DFT results

L12 SnNi₃, substitutional copper on the nickel site, substitution level 1/24 by GGA-PBEsol → density of states within about 0.4 eV of the Fermi level 0.679 states/eV per atom
cubic RhIrHfSc (F4̄3m), substitutional nickel on the rhodium site, substitution level 1/8 by SOGGA → density of states within about 0.4 eV of the Fermi level 0.631 states/eV per atom
Mg4TeSeS10 (P-1) by HSE → density of states within about 0.4 eV of the Fermi level 0.147 states/eV per atom
monoclinic Cu₆Pd₆La (C2/m) by r²SCAN → density of states within about 0.4 eV of the Fermi level 0.307 states/eV per atom